[r2SCAN+D3(BJ)] CdGa2HfO6 in P-3m1, #164: volume = 11.7 Å³/atom
[LAK] PbRuTeO6 in P312, #149, at 10 GPa: magnetic moment per atom = 0.22 μB per atom
[r2SCAN] SrAl2P2 in P63/mmc, #194 (remark: without LO-TO splitting): highest-frequency Γ mode without LO–TO splitting = 443 cm^-1
[Stillinger-Weber (force field)] CdHg2Zn2Se5 in R3m, #160: c44 = 20.10 GPa, Poisson's ratio (Voigt–Reuss–Hill average) = 0.314, aggregate compressional wave velocity VP = 3.685 km s⁻¹, speed of sound (shear waves, polycrystal) = 1.917 km s⁻¹, Debye temperature derived from elastic moduli = 216.4 K
[r2SCAN] ZrTiN2 in Pmma, #51: volume = 10.9 Å³/atom
[r2SCAN] In3AlP2As2 in P3m1, #156, -4.5% uniaxial strain along [1-100], other dimensions held: E(ε) − E(0) = 19.32 meV atom⁻¹, uniaxial stress (+ tensile, − compressive) = -5.466 GPa
[optB88-vdW] Ir2AuZn3 in P4/mmm, #123: formation energy per atom = -0.29 eV/atom
[DD-PBE0] Na2LaO6I in R-3, #148, +2% biaxial strain in the (11-20) plane, other dimensions held: calculated bandgap energy = 5.54 eV
[r2SCAN+D3(BJ)+SOC] La2RhCuC in P4/mmm, #123: formation energy per atom = -0.32 eV/atom
[HSE06] GaAl2BP4 in P3m1, #156, +1.5% biaxial strain in the (0001) plane: calculated bandgap energy = 1.43 eV
[r2SCAN] NaLuO2 in P63/mmc, +2% uniaxial strain along [1-100]: volume = 13.4 Å³/atom
[PBEsol] MoNiGe2 in P4mm, #99: product of resistivity and electron mean free path along the c direction = 30.11 10⁻¹⁶ Ω m²
[optPBE-vdW] PdGeTe4 in P2/m (remark: without LO-TO splitting): highest-frequency Γ mode without LO–TO splitting = 172 cm^-1
[HSE06+D3] SnCl3 in C2/m, #12, at 8 GPa (remark: doubtful: the cells may differ in a second way, such as a distortion that only some of them made, so their differences needn't come from the stated change): calculated Eg (direct) = 3.053 eV
[MACE-MPA-0 (machine-learned potential)] Ti2TaVC4 in R-3m: incompressibility = 310 GPa
[PET-MAD-S 1.6 (machine-learned potential)] CdBe3STe3 in R3m, #160: incompressibility = 56 GPa
[PBEsol] YZrN2 in P4/mmm, #123: lowest zone-centre optic mode frequency (negative when imaginary) = 202.5 cm^-1, phonon contribution to the basal-plane electrical resistivity at 300 K = 16.06 μΩ-cm, phonon resistivity ρph parallel to c at T = 300 K = 14.94 μΩ-cm, λe-ph = 0.504, electron mean free path at 300 K = 7.848 nm
[r2SCAN] BaMnCoP2 in I-4m2 (remark: doubtful: a missing or small moment may come from starting with too little spin, or none): mean Co–neighbor distance (4 nearest neighbors) = 2.198 Å
[PBEsol] Ta3Ru in Fm-3m, #225: λe-ph = 0.253, electron mean free path at 300 K = 12.97 nm
[r2SCAN] Sc2SnP in Cmcm: mass per unit volume = 4.635 g/cc, mean nearest-neighbor separation = 2.628 Å, a-axis lattice constant = 4.020 Å, b lattice parameter = 21.50 Å, c-axis lattice parameter = 3.972 Å, Sn-site bond length averaged over the 9 nearest neighbours = 2.990 Å
[r2SCAN] Cd2PtO4 in Pbam, #55 (remark: without LO-TO splitting): highest-frequency Γ mode without LO–TO splitting = 598 cm^-1
[PBEsol+DMFT] NbWS4 in P2/m, #10: largest screened d-shell local moment in the paramagnetic phase = 0.110 Bohr magnetons, largest instantaneous d-shell moment m_inst = 1.678 Bohr magnetons, quasiparticle mass renormalisation = 1.044
[HISS] IrNiIn4 in P4/mmm, #123, on the lattice of IrNiSn4: density of electronic states g(E) within roughly 0.2 eV on either side of the Fermi level = 0.365 states/eV per atom
[PBEsol] In2Al4P3Sb3 in P3m1, #156: lowest zone-centre optic mode frequency (negative when imaginary) = 26.38 cm^-1
[SCAN] Ni3Si in Pm-3m, #221: formation energy per atom = -0.47 eV/atom [experimental value: formation enthalpy -35.5 kcal/mol (β', cubic)]
[r2SCAN+D3(BJ)-ATM] CsCaH2F in P4/mmm, #123: formation energy per atom = -1.62 eV/atom
[PBEsol+U] Ca3Zn3BiSb2H3 in R3, #146: electron band mass = 0.23 m₀
[rev-vdW-DF2] BaSrMgSb2 in Cmc21, #36: mh* (harmonic average over directions) = 0.347 m₀
[HSE06] ZnBiP in I212121: calculated bandgap energy = 0.00 eV
[PBEsol] Hg3In3As2PSe3 in Cm, #8: arithmetic mean of the Voigt and Reuss shear moduli = 20.76 GPa, polycrystalline Young's modulus (Hill) = 55.30 GPa, max. Γ phonon freq. (computed cell) = 311.4 cm^-1, excess enthalpy over a mechanical mixture of R3m HgInAsSe and R3m HgInPSe = 0.115 meV atom⁻¹, Poisson's ratio (Voigt–Reuss–Hill average) = 0.332, aggregate compressional wave velocity VP = 3.496 km s⁻¹
[HSE06] MgBeCu2F8 in P-1, #2: mass per unit volume = 4.123 g/cc, a-axis lattice constant = 4.600 Å, mean Mg–neighbor distance (6 nearest neighbors) = 1.996 Å, mean Be–neighbor distance (6 nearest neighbors) = 1.829 Å
[r2SCAN] CdHg2Mg2Te5 in R3m: formation energy per atom = -0.61 eV/atom